formula & space group & functional & remark & energy of mixing from Ca3Ag3PSb2 and Ca3Au3PSb2 in the P-62m structure [meV/atom] \\
\hline
Ca$_{3}$Ag$_{2}$AuPSb$_{2}$ & Amm2 & HSE06 & doubtful: it includes the strain energy of another functional's geometry & -2.219 \\